First-principles data

We ran r2SCAN+rVV10 on Cu$_2$AsF [Cmcm] and found that its formation energy is -0.48 eV per atom.
When Co$_2$PtCu$_2$ intermetallic [Cmmm] is calculated with r²SCAN, the formation energy is -0.06 eV per atom.
When SrGa2Sn3 [Pnma] is calculated with r²SCAN, the formation energy is -0.35 eV per atom.
When TaC2O6 [P1] is calculated with r2SCAN+rVV10, the formation energy is -1.95 eV per atom.